DFT results

[LAK on r²SCAN geometries] amorphous InGaZnO4 quenched at 270 K/ps, O atom (bonded to 2 In, 1 Ga and 1 Zn; to 1 In, 1 Ga and 1 Zn without the defect; 3.67 Å from the defect) at an O vacancy holding one H (charge -1; as H on metal; the missing O was bonded to 1 In and 3 Zn; nearest metals In at 1.6 Å, In at 1.8 Å, Zn at 2.0 Å, Zn at 3.6 Å and In at 3.9 Å) (remark: such values missed their lab check; a learned potential made the glass; metals trap two of the electrons, and in HSE06 such forms are almost never as stable as charge +1; includes a lasting rearrangement of the glass): ¹⁷O quadrupole coupling constant (C_Q) = 3.78 MHz